DFT results

[LAK with a full core hole on r2SCAN geometries] a-InGaZnO4 (low density, 5.53 g/cc), O atom (neighbours Zn at 1.92 Å (which has 4 O), Zn at 1.96 Å (4 O), Zn at 2.01 Å (4 O), Ga at 2.08 Å (5 O)), defect-free, melt-quenched sample 6, broadened by 1 eV, energy scale aligned to the experimental peak of ZnO (remark: such values missed their lab check; a learned potential made the glass): rising-edge energy at 0.25 Mb in the O K-edge absorption spectrum = 531.96 eV, center of mass of the O K-edge XAS spectrum between 528 and 548 eV = 538.76 eV, O K-edge XANES peak energy (peak 1 of 4) = 534.1 eV, O K-edge absorption peak energy (2nd of 4 peaks) = 537.6 eV, photon energy at the 3rd of 4 O K-edge absorption maxima = 539.1 eV, O K-edge XANES peak energy (peak 4 of 4) = 543.1 eV
[r2SCAN with a full core hole] indium zinc oxide (amorphous, 1 In per 2 Zn), O atom (neighbours Zn at 1.96 Å (which has 4 O), Zn at 2.01 Å (4 O), In at 2.12 Å (5 O), Zn at 2.28 Å (4 O)), defect-free, melt-quenched sample 6, broadened by 1 eV, energy scale aligned to the experimental peak of ZnO (remark: such values missed their lab check; a learned potential made the glass): rising-edge energy at 0.25 Mb in the O K-edge absorption spectrum = 531.93 eV, center of mass of the O K-edge XAS spectrum between 528 and 548 eV = 538.14 eV, O K-edge XANES peak energy (peak 1 of 2) = 534.4 eV, O K-edge absorption peak energy (2nd of 2 peaks) = 536.3 eV
[LAK with a full core hole on r2SCAN geometries] gallium zinc oxide (amorphous, 1 Ga per 5 Zn), O atom (neighbours Zn at 1.82 Å (which has 3 O), Zn at 2.00 Å (4 O), Zn at 2.06 Å (4 O), Zn at 2.16 Å (4 O); 2.46 Å from the defect) at an O vacancy (charge +2; the missing O was bonded to 4 Zn; nearest metals Zn at 2.1 Å, Zn at 2.3 Å, Zn at 2.3 Å, Zn at 2.4 Å and Zn at 2.9 Å), 1 eV line broadening, absolute energy scale set by the measured peak of ZnO (remark: such values missed their lab check; a learned potential made the glass): rising-edge energy at 0.25 Mb in the O K-edge absorption spectrum = 531.43 eV, center of mass of the O K-edge XAS spectrum between 528 and 548 eV = 538.56 eV, O K-edge XANES peak energy (peak 1 of 5) = 533.1 eV, O K-edge absorption peak energy (2nd of 5 peaks) = 535.1 eV, photon energy at the 3rd of 5 O K-edge absorption maxima = 537.2 eV, O K-edge XANES peak energy (peak 4 of 5) = 541.9 eV
[r2SCAN with a full core hole] amorphous In-Ga-Zn-O (In:Ga:Zn = 1:4:1), O atom (neighbours Ga at 1.82 Å (which has 5 O), Zn at 1.92 Å (4 O), Zn at 2.03 Å (5 O)), defect-free, melt-quenched sample 5, broadened by 1 eV, energy scale aligned to the experimental peak of ZnO (remark: such values missed their lab check; a learned potential made the glass): rising-edge energy at 0.25 Mb in the O K-edge absorption spectrum = 532.20 eV, center of mass of the O K-edge XAS spectrum between 528 and 548 eV = 538.53 eV, O K-edge XANES peak energy (peak 1 of 2) = 536.0 eV, O K-edge absorption peak energy (2nd of 2 peaks) = 539.4 eV
[r2SCAN with half a core hole] gallium zinc oxide (amorphous, 1 Ga per 1 Zn), O atom (neighbours Ga at 1.89 Å (which has 5 O), Ga at 1.91 Å (5 O), Zn at 2.09 Å (4 O), Zn at 2.32 Å (5 O); 3.71 Å from the defect) at an O vacancy (charge +2; the missing O was bonded to 1 Ga and 3 Zn; nearest metals Ga at 2.1 Å, Zn at 2.7 Å, Zn at 2.8 Å, Zn at 2.9 Å and Ga at 3.2 Å), 1 eV line broadening, absolute energy scale set by the measured peak of ZnO (remark: such values missed their lab check; a learned potential made the glass; includes a lasting rearrangement of the glass): rising-edge energy at 0.25 Mb in the O K-edge absorption spectrum = 532.37 eV, center of mass of the O K-edge XAS spectrum between 528 and 548 eV = 538.82 eV, O K-edge XANES peak energy (peak 1 of 2) = 535.3 eV, O K-edge absorption peak energy (2nd of 2 peaks) = 539.6 eV
[LAK with a full core hole on r2SCAN geometries] amorphous In-Ga-Zn oxide (In:Ga:Zn = 1:2:1), O atom (neighbours Ga at 1.80 Å (which has 4 O), Ga at 1.89 Å (5 O), Ga at 1.97 Å (5 O)), defect-free, quenched sample 8, 1 eV broadening, energy scale calibrated to ZnO's measured peak (remark: such values missed their lab check; a learned potential made the glass): rising-edge energy at 0.25 Mb in the O K-edge absorption spectrum = 532.46 eV, center of mass of the O K-edge XAS spectrum between 528 and 548 eV = 539.08 eV, O K-edge XANES peak energy (peak 1 of 3) = 535.0 eV, O K-edge absorption peak energy (2nd of 3 peaks) = 541.3 eV, photon energy at the 3rd of 3 O K-edge absorption maxima = 544.2 eV
[r2SCAN with a full core hole] amorphous In-Ga-Zn oxide (In:Ga:Zn = 3:1:1), O atom (neighbours In at 2.15 Å (which has 5 O), In at 2.17 Å (5 O), In at 2.27 Å (6 O), In at 2.38 Å (6 O); 2.65 Å from the defect) at an O vacancy (charge +2; the missing O was bonded to 4 In; nearest metals In at 2.2 Å, In at 2.4 Å, In at 2.5 Å, In at 2.8 Å and Zn at 3.3 Å), 1 eV broadening, energy scale calibrated to ZnO's measured peak (remark: such values missed their lab check; a learned potential made the glass; includes a lasting rearrangement of the glass): rising-edge energy at 0.25 Mb in the O K-edge absorption spectrum = 531.47 eV, center of mass of the O K-edge XAS spectrum between 528 and 548 eV = 537.80 eV, O K-edge XANES peak energy (peak 1 of 3) = 533.4 eV, O K-edge absorption peak energy (2nd of 3 peaks) = 536.9 eV, photon energy at the 3rd of 3 O K-edge absorption maxima = 538.6 eV
[r2SCAN with a full core hole] amorphous Ga-Zn oxide (Ga:Zn = 1:2), O atom (of a hydroxyl; neighbours Ga at 1.90 Å (which has 4 O), Zn at 2.04 Å (4 O), Zn at 2.26 Å (5 O); H at 1.011 Å; 1.01 Å from the defect) at interstitial H (charge +1; as a hydroxyl; nearest metals Zn at 2.3 Å, Zn at 2.5 Å, Ga at 2.6 Å, Zn at 2.8 Å and Zn at 2.9 Å), 1 eV broadening, energy scale calibrated to ZnO's measured peak (remark: such values missed their lab check; a learned potential made the glass): rising-edge energy at 0.25 Mb in the O K-edge absorption spectrum = 533.39 eV, center of mass of the O K-edge XAS spectrum between 528 and 548 eV = 539.78 eV, O K-edge XANES peak energy (peak 1 of 2) = 536.5 eV, O K-edge absorption peak energy (2nd of 2 peaks) = 539.6 eV
[r2SCAN with half a core hole] indium zinc oxide (amorphous, 1 In per 5 Zn), O atom (neighbours Zn at 1.95 Å (which has 4 O), Zn at 2.03 Å (4 O), Zn at 2.16 Å (4 O), In at 2.25 Å (6 O)), defect-free, melt-quenched sample 3, broadened by 1 eV, energy scale aligned to the experimental peak of ZnO (remark: such values missed their lab check; a learned potential made the glass): rising-edge energy at 0.25 Mb in the O K-edge absorption spectrum = 531.53 eV, center of mass of the O K-edge XAS spectrum between 528 and 548 eV = 538.13 eV, O K-edge XANES peak energy (peak 1 of 3) = 533.8 eV, O K-edge absorption peak energy (2nd of 3 peaks) = 536.5 eV, photon energy at the 3rd of 3 O K-edge absorption maxima = 542.6 eV